When an adsorbed Ta monomer at a type-B step (triangular microfacet) on Hf(0001) is calculated with transition-state theory on r2SCAN+rVV10 with PBEsol's prefactor (remark: this method missed its lab check on barriers; the adatom is metastable, as it's lower once it enters or rearranges the surface; the slab's magnetism may be an artefact), the rate per path of hopping along the step's foot (25 °C) is 6e+09 s⁻¹, the rate per path of hopping along the step's foot (100 °C) is 1.9e+10 s⁻¹ and the rate per path of hopping along the step's foot (250 °C) is 7.2e+10 s⁻¹.
We ran transition-state theory on r2SCAN+rVV10 with PBEsol's prefactor on an Pd monomer at a B step, the kind with triangular microfacets, on Pd(111) (remark: this method missed its lab check on barriers; the slab's magnetism may be an artefact) and found that its rate per path of hopping along the step's foot (25 °C) is 12000 s⁻¹, its rate per path of hopping along the step's foot (100 °C) is 540000 s⁻¹, its rate per path of hopping along the step's foot (250 °C) is 4.2e+07 s⁻¹ and its rate per path of hopping along the step's foot (400 °C) is 4.6e+08 s⁻¹.